r2SCAN+rVV10 run on α-cristobalite SiO2(101) slab bearing 4.9 single silanols (≡Si-OH) per square nanometer of surface, band of the symmetric Si-H stretch of SiH2 bonded to I and O (one mode per cell) at the reacting site after the step O-H* + SiH2I2 → O-SiH2I* + HI, in-plane cell area of 1.6 nm² (remark: the product may have lower forms) finished: average length of the bonds undergoing the stretching vibration = 1.472 Å, k_∥ (Cartesian, interatomic, along the bond) = 17.8 eV/Å²
r2SCAN+rVV10 run on clean, 2×1-reconstructed (001) face of silicon, band of the antisymmetric Si-H stretch of SiH2 bonded to Ge and Si (one mode per cell) at the reacting site after the step Si2H6(g) → Si2H5* + H* (at neighbouring atoms of two dimers in one row (bare Si and bare Ge)), in-plane cell area of 2.4 nm² (remark: the product may have lower forms) finished: average length of the bonds undergoing the stretching vibration = 1.486 Å, k_∥ (Cartesian, interatomic, along the bond) = 16.7 eV/Å²